Computed values

- ScTiIr (space group P-62m): PET-MAD-S 1.6 (machine-learned potential) energy of formation -0.80 eV per atom
- RhCo (space group I41/amd): PET-OMat-S (machine-learned potential) energy of formation 0.06 eV per atom